Simulation summary

An Au_Si-Fe_i pair in diamond cubic silicon (Fd-3m) (charge +1, spin 1, about Cs symmetry, nucleus: Si with 4 Si at 2.34 to 2.40 Å and 1 Fe at 2.57 Å, 2.57 Å from the atom with the most spin) was studied in DFT-HSE06 (remark: may be spin-contaminated; the isotropic part lacks core polarization), where its principal ²⁹Si hyperfine value (smallest in size) equals -9.96 MHz, its principal ²⁹Si hyperfine value (middle in size) equals -13.4 MHz and its principal ²⁹Si hyperfine value (largest in size) equals -14.4 MHz.

Al on Si's site next to Ge on Si's site in 4H-SiC (P63mc) (4H polytype, charge 0, spin 1/2, on the hexagonal site of Si and the hexagonal site of Si, about C1 symmetry, nucleus: Si with 4 C at 1.88 to 1.89 Å, 7.88 Å from the atom with the most spin) was studied in DFT-HSE06 (remark: probably depends on the cell's size; rough, as it's sensitive to the k-mesh; the isotropic part lacks core polarization), where its principal ²⁹Si hyperfine value (smallest in size) equals 10.7 MHz, its principal ²⁹Si hyperfine value (middle in size) equals 17.8 MHz and its principal ²⁹Si hyperfine value (largest in size) equals 18.4 MHz.